Calculated properties

Task: estimate the HSE06 on r²SCAN geometries result for an O atom (bonded to 2 In and 1 Ga; to 2 In, 1 Ga and 1 Zn without the defect; 2.23 Å from the defect) at an O vacancy holding two H (charge 0; as two H on metals; the missing O was bonded to 2 In, 1 Ga and 1 Zn; nearest metals Zn at 1.9 Å, In at 2.2 Å, Ga at 2.3 Å, In at 2.6 Å and Zn at 3.1 Å) in amorphous In-Ga-Zn oxide (In:Ga:Zn = 2:1:2) (remark: such values missed their lab check; a learned potential made the glass; includes a lasting rearrangement of the glass).
Answer: quadrupole coupling C_Q of ¹⁷O 5.23 MHz

Task: estimate the LAK on r²SCAN geometries result for an O atom (neighbours Ga at 2.02 Å (which has 5 O), In at 2.08 Å (5 O), In at 2.10 Å (5 O), Zn at 2.40 Å (5 O); 2.55 Å from the defect) at an O vacancy holding one H (charge -1; as H on metal; the missing O was bonded to 1 In, 1 Ga and 1 Zn; nearest metals In at 1.6 Å, Ga at 1.7 Å, Zn at 2.5 Å, Zn at 2.7 Å and Ga at 3.7 Å) in amorphous InGaZnO4 (remark: such values missed their lab check; a learned potential made the glass; metals trap two of the electrons, and in HSE06 such forms are almost never as stable as charge +1).
Answer: quadrupole coupling C_Q of ¹⁷O 3.80 MHz and field-gradient asymmetry η 0.12

Q: What does LAK on r²SCAN geometries give for an O atom (bonded to 3 In and 1 Ga; 3.26 Å from the defect) at interstitial H (charge +1; as a hydroxyl; nearest metals In at 2.6 Å, In at 2.6 Å, Ga at 2.8 Å, In at 2.8 Å and In at 3.2 Å) in amorphous In-Ga mixed oxide with a molar In-to-Ga ratio of 3:1 (remark: such values missed their lab check; a learned potential made the glass; includes a lasting rearrangement of the glass)?
A: The quadrupole coupling C_Q of ¹⁷O is -1.83 MHz.

Task: estimate the LAK on r²SCAN geometries result for an O atom (bonded to 2 In, 1 Ga and 1 Zn at 1.88 to 2.15 Å) in In-Ga-Zn oxide (amorphous, 10:1:1 metal atomic ratio) (defect-free, melt-quenched sample 4) (remark: such values missed their lab check; a learned potential made the glass).
Answer: quadrupole coupling C_Q of ¹⁷O 2.25 MHz

Task: estimate the HSE06 on r²SCAN geometries result for an O atom (bonded to 1 In and 2 Zn; 3.05 Å from the defect) at an O vacancy (charge 0; the missing O was bonded to 1 In, 1 Ga and 2 Zn; nearest metals Ga at 1.7 Å, Zn at 1.7 Å, In at 1.8 Å, Zn at 2.3 Å and In at 3.4 Å) in amorphous In-Ga-Zn oxide (In:Ga:Zn = 1:1:2) (remark: such values missed their lab check; a learned potential made the glass).
Answer: quadrupole coupling C_Q of ¹⁷O -3.41 MHz

Q: What does r²SCAN give for an O atom (bonded to 2 In and 2 Zn; 3.82 Å from the defect) at interstitial H (charge +1; as a hydroxyl; nearest metals Zn at 2.3 Å, Zn at 2.4 Å, In at 2.7 Å, In at 2.8 Å and Ga at 2.9 Å) in amorphous In-Ga-Zn oxide (In:Ga:Zn = 4:2:3) (remark: such values missed their lab check; a learned potential made the glass; the structure isn't a minimum in HSE06; includes a lasting rearrangement of the glass)?
A: The quadrupole coupling C_Q of ¹⁷O is 1.45 MHz and the field-gradient asymmetry η is 0.17.

Task: estimate the HSE06 on r²SCAN geometries result for an O atom (bonded to 1 Ga and 3 Zn at 1.84 to 2.04 Å) in amorphous Ga-Zn mixed oxide with a molar Ga-to-Zn ratio of 1:2 (defect-free, melt-quenched sample 1) (remark: such values missed their lab check; a learned potential made the glass; the sign means little, as η is near 1).
Answer: quadrupole coupling C_Q of ¹⁷O -2.09 MHz

Q: What does r²SCAN give for an O atom (of a hydroxyl; neighbours Zn at 2.02 Å (which has 4 O), In at 2.13 Å (5 O), In at 2.38 Å (5 O); H at 0.970 Å; 0.97 Å from the defect) at interstitial H (charge +1; as a hydroxyl; nearest metals Zn at 2.5 Å, In at 2.5 Å, Zn at 2.7 Å, In at 2.8 Å and Ga at 3.5 Å) in In-Ga-Zn oxide (amorphous, 3:1:2 metal atomic ratio) (remark: such values missed their lab check; a learned potential made the glass; includes a lasting rearrangement of the glass)?
A: The quadrupole coupling C_Q of ¹⁷O is -6.02 MHz and the field-gradient asymmetry η is 0.59.

Task: estimate the HSE06 on r²SCAN geometries result for an O atom (bonded to 1 In, 1 Ga and 1 Zn; 3.93 Å from the defect) at interstitial H (charge +1; as a hydroxyl; nearest metals Zn at 2.5 Å, Ga at 2.5 Å, In at 2.6 Å, Ga at 2.7 Å and In at 2.8 Å) in amorphous In-Ga-Zn oxide (In:Ga:Zn = 2:1:1) (remark: such values missed their lab check; a learned potential made the glass).
Answer: quadrupole coupling C_Q of ¹⁷O 3.78 MHz

Task: estimate the LAK on r²SCAN geometries result for an O atom (bonded to 1 In, 2 Ga and 1 Zn; 3.46 Å from the defect) at interstitial H (charge +1; as a hydroxyl; nearest metals Zn at 2.4 Å, Ga at 2.4 Å, In at 2.7 Å, Zn at 3.1 Å and In at 3.1 Å) in In-Ga-Zn oxide (amorphous, 1:3:2 metal atomic ratio) (remark: such values missed their lab check; a learned potential made the glass).
Answer: quadrupole coupling C_Q of ¹⁷O 1.51 MHz

Task: estimate the r²SCAN result for an O atom (bonded to 2 In, 1 Ga and 1 Zn; 3.45 Å from the defect) at an O vacancy (charge 0; the missing O was bonded to 3 In and 1 Zn; nearest metals In at 1.9 Å, In at 2.0 Å, In at 2.4 Å, Zn at 2.7 Å and Ga at 3.6 Å) in In-Ga-Zn oxide (amorphous, 4:1:1 metal atomic ratio) (remark: such values missed their lab check; a learned potential made the glass; it may ionize in a larger cell).
Answer: quadrupole coupling C_Q of ¹⁷O 1.24 MHz and field-gradient asymmetry η 0.03

Q: What does r²SCAN give for an O atom (bonded to 3 Ga; 3.63 Å from the defect) at interstitial H (charge -1; as a hydroxyl; nearest metals Ga at 2.2 Å, Ga at 2.7 Å, Ga at 3.0 Å, Ga at 3.2 Å and Ga at 3.3 Å) in amorphous Ga2O3 (remark: such values missed their lab check; a learned potential made the glass; metals trap two of the electrons, and in HSE06 such forms are almost never as stable as charge +1; includes a lasting rearrangement of the glass)?
A: The quadrupole coupling C_Q of ¹⁷O is 3.19 MHz and the field-gradient asymmetry η is 0.31.

Q: What does r²SCAN give for an O atom (bonded to 1 In, 1 Ga and 1 Zn at 1.83 to 2.14 Å) in amorphous In-Ga-Zn oxide (In:Ga:Zn = 1:2:1) (defect-free, quenched sample 3) (remark: such values missed their lab check; a learned potential made the glass)?
A: The quadrupole coupling C_Q of ¹⁷O is 4.78 MHz and the field-gradient asymmetry η is 0.75.

Q: What does LAK on r²SCAN geometries give for an O atom (bonded to 4 Zn; 3.46 Å from the defect) at an O vacancy (charge 0; the missing O was bonded to 1 Ga and 3 Zn; nearest metals Zn at 1.5 Å, Ga at 1.7 Å, Zn at 1.8 Å, Zn at 2.5 Å and Ga at 3.3 Å) in amorphous Ga-Zn mixed oxide with a molar Ga-to-Zn ratio of 1:1 (remark: such values missed their lab check; a learned potential made the glass)?
A: The quadrupole coupling C_Q of ¹⁷O is 1.69 MHz.

Q: What does HSE06 on r²SCAN geometries give for an O atom (bonded to 3 In and 1 Zn at 2.01 to 2.34 Å) in amorphous In-Zn oxide (In:Zn = 5:1) (defect-free, quenched sample 2) (remark: such values missed their lab check; a learned potential made the glass)?
A: The quadrupole coupling C_Q of ¹⁷O is 2.08 MHz.

Task: estimate the r²SCAN result for an O atom (bonded to 1 Ga and 2 Zn; 2.67 Å from the defect) at an O vacancy holding two H (charge 0; as two H on metals; the missing O was bonded to 2 In and 1 Zn; nearest metals In at 2.1 Å, In at 2.1 Å, Zn at 2.2 Å, In at 3.2 Å and Zn at 3.2 Å) in In-Ga-Zn oxide (amorphous, 5:1:3 metal atomic ratio) (remark: such values missed their lab check; a learned potential made the glass).
Answer: quadrupole coupling C_Q of ¹⁷O 5.18 MHz and field-gradient asymmetry η 0.55

Task: estimate the HSE06 on r²SCAN geometries result for an O atom (bonded to 2 Ga and 1 Zn; 3.67 Å from the defect) at an O vacancy (charge +2; the missing O was bonded to 4 Ga; nearest metals Ga at 1.9 Å, Ga at 2.1 Å, Ga at 2.2 Å, Ga at 2.4 Å and Ga at 3.6 Å) in amorphous Ga-Zn mixed oxide with a molar Ga-to-Zn ratio of 5:1 (remark: such values missed their lab check; a learned potential made the glass).
Answer: quadrupole coupling C_Q of ¹⁷O 5.73 MHz

Q: What does r²SCAN with semicore states give for an O atom (bonded to 3 Ga at 1.86 to 1.95 Å) in amorphous In-Ga mixed oxide with a molar In-to-Ga ratio of 2:1 (defect-free, melt-quenched sample 1) (remark: such values missed their lab check; a learned potential made the glass)?
A: The quadrupole coupling C_Q of ¹⁷O is 5.32 MHz.

Q: What does HSE06 on r²SCAN geometries give for an O atom (of a hydroxyl; neighbours In at 2.09 Å (which has 5 O), Zn at 2.21 Å (5 O), In at 2.24 Å (6 O); H at 1.005 Å; 1.0 Å from the defect) at interstitial H (charge +1; as a hydroxyl; nearest metals In at 2.5 Å, In at 2.7 Å, In at 2.7 Å, Zn at 2.8 Å and Zn at 2.9 Å) in amorphous In-Zn mixed oxide with a molar In-to-Zn ratio of 1:1 (remark: such values missed their lab check; a learned potential made the glass; includes a lasting rearrangement of the glass; the sign means little, as η is near 1)?
A: The quadrupole coupling C_Q of ¹⁷O is 4.76 MHz and the field-gradient asymmetry η is 0.73.

Q: What does r²SCAN give for an O atom (bonded to 3 In and 1 Ga; 3.13 Å from the defect) at interstitial H (charge -1; as H on metal; nearest metals In at 1.8 Å, Ga at 2.1 Å, In at 2.3 Å, Ga at 3.3 Å and In at 3.4 Å) in amorphous In-Ga mixed oxide with a molar In-to-Ga ratio of 1:1 (remark: such values missed their lab check; a learned potential made the glass; usually not the lowest form at this charge)?
A: The quadrupole coupling C_Q of ¹⁷O is -2.70 MHz and the field-gradient asymmetry η is 0.43.

Q: What does r²SCAN give for an O atom (bonded to 4 In at 2.06 to 2.60 Å) in amorphous In₂O₃ (defect-free, melt-quenched sample 4) (remark: such values missed their lab check; a learned potential made the glass)?
A: The quadrupole coupling C_Q of ¹⁷O is -1.83 MHz and the field-gradient asymmetry η is 0.14.

Q: What does HSE06 on r²SCAN geometries give for an O atom (bonded to 2 In and 2 Zn; 3.79 Å from the defect) at interstitial H (charge -1; as a hydroxyl; nearest metals Zn at 2.4 Å, Zn at 2.5 Å, In at 2.7 Å, Zn at 2.9 Å and Zn at 3.3 Å) in In-Ga-Zn oxide (amorphous, 5:1:6 metal atomic ratio) (remark: such values missed their lab check; a learned potential made the glass; it may ionize in a larger cell; metals trap two of the electrons, and in HSE06 such forms are almost never as stable as charge +1)?
A: The quadrupole coupling C_Q of ¹⁷O is -1.67 MHz.